First-principles data

r²SCAN+rVV10 gives the band of the Hf-O stretch of OH bonded to Hf (mixed with the bend of OH bonded to Hf; the 3rd highest in wavenumber of 3 such; 2 modes per cell) at the reacting site before the step Hf-O-H* + AlMe3 → Hf-O-AlMe2* + CH4 (earlier: HfCl4 binds at O-H and loses Cl as HCl, then H2O replaces the grafted group's Cl with OH, releasing HCl (three times)) on hydroxylated α-cristobalite SiO₂(101) (single silanols, 4.9 OH/nm²) (1.6 nm² cell) (remark: not checked against measurements) a surface-normal component of the infrared intensity per cell of 14 km/mol.
r²SCAN+rVV10 gives a surface Hf atom (bonded to 6 O, and to F of the adsorbate; 1.6 Å below the adsorbate-free surface's top heavy atom) beside intact adsorbed CF2 on hydroxylated monoclinic HfO₂(1̄11) surface (2.3 terminal OH/nm², 2.3 bridging OH/nm²) (coverage 0.76 per nm²) (remark: at best metastable, as a reacted form is lower; a bond of the surface opens) a shortest Hf–O bond length of 2.00 angstrom, a largest bond length d(Hf–O) of 2.26 angstrom and a distance from surface Hf to the bonded F atom of the adsorbate of 2.61 angstrom.
rev-vdW-DF2 gives the band of the Si-O stretch of OH bonded to Hf and Si (2 modes per cell) at the reacting site after the step O-H* + HfCl4 → O-HfCl3* + HCl on OH-terminated Si(111) (one OH per surface Si atom) (1.2 nm² cell) (remark: an idealized termination; the product may have lower forms) an intensity-weighted band centre (harmonic) of 682 1/cm.
PBEsol ΔSCF on r²SCAN+rVV10 geometries predicts that a C atom (bonded to 3 H and C) of intact adsorbed EtOH on hydroxylated α-Al2O3(0001), with 5.1 terminal OH and 5.1 bridging OH per nm² (coverage 0.73 per nm²) (remark: not checked against measurements; a bond of the surface opens) has a ΔEB(C 1s) vs. CH3CH2OH(g) (C atom bonded to 3 H atoms and to C) of 0.46 eV.